First-principles data

1. (110)-oriented Ag2SiAs2 surface (I-42d, #122), 9.6 Å slab: DFT (LDA) electron affinity 4.28 eV
2. wurtsalt ZnZrN2, P_N defect (6-fold site), site fraction 1/18: AM05 (remark: doubtful: it includes the strain energy of another functional's geometry) substitution energy 1.62 eV
3. rhodium palladium selenide Rh5PdSe8 (F222, #22): rev-vdW-DF2 density of states within about 0.4 eV of the Fermi energy 0.546 states/eV per atom
4. Sc2TeSe (R-3m), neutral Te vacancy, 28-atom cell, from the pure elements: DFT-HSE06 (remark: doubtful: it includes the strain energy of another functional's geometry) formation energy E_f 3.61 eV
5. ordered In0.2Ga0.8N (P1, #1): DFT-r2SCAN mean atomic volume 12.2 Å³/atom
6. Ga5PAs3Sb (R3m, #160): DFT-PBEsol mean atomic volume 23.3 Å³/atom
7. Sn3Ge11Si2 (P3m1): DFT-r2SCAN cell parameter a 4.105 angstrom, unit-cell parameter c 26.99 angstrom
8. BaCuSi2P3 (P21/m, #11), Pb_Si defect, site fraction 1/8: DFT-HSE06 substitution energy 1.75 eV
9. (110)-oriented intermetallic Pt4Cu surface (I4/m, #87), 8.6 Å slab: r²SCAN+SOC density of states within about 0.2 eV of the Fermi energy 1.297 states/eV per atom
10. zinc bismuth oxide ZnBi2O4 (C2/m, #12), (010) face, 3.4 Å slab: BEEF-vdW electron affinity 3.77 eV
11. (110)-oriented intermetallic MgSc4Ag5 surface (P4/mmm, #123), 9.4 Å slab: DFT-PBEsol electron work function 3.68 eV
12. In3Ga3PAs5 (Cm, #8), Al_Ga defect (site 2 of 3), site fraction 1/9: DFT-HSE06 substitution energy -0.35 eV